First-principles data

Compound & Symmetry & Theory & Remark & Enthalpy of formation [eV per atom] \\
\hline
GaB3NPAs2 & Cm & HSE06 & doubtful: it includes the strain energy of another functional's geometry & -0.07 \\
SnSiFe6Ge4 & P6/mmm & PBEsol & - & -0.17 \\
Ta7Pt6 & R-3m & LDA & doubtful: it includes the strain energy of another functional's geometry & -0.49 \\
TiFe2Al & P4/mmm & r2SCAN & - & -0.23 \\